Q: What does detailed balance with unit sticking on optB88-vdW//rev-vdW-DF2 give for AlH3(N(CH3)3) adsorbed on Al/Cu-terminated θ-CuAl2(101) (remark: the same calculation in rev-vdW-DF2 missed its lab check on binding energies; a bond is so stretched that an adsorbate may be little more than its pieces)?
A: The log10 k_des (s⁻¹) at 200 °C is 5.6, the log10 k_des (s⁻¹) at 300 °C is 7.6 and the log10 k_des (s⁻¹) at 400 °C is 9.0.